First-principles data

V_O near the a-HfO₂/1L-MoS₂ interface, 3.0 Å into the amorphous HfO2 from interface 2, at a site bonded to 4 Hf by r2SCAN+rVV10 (remark: one site in one model; shallow levels aren't counted; a nearby site is lower; a lower state of another sort isn't counted; a lower structure may be missing) → q (stable for all EF in the 1L-MoS₂ gap) 2 e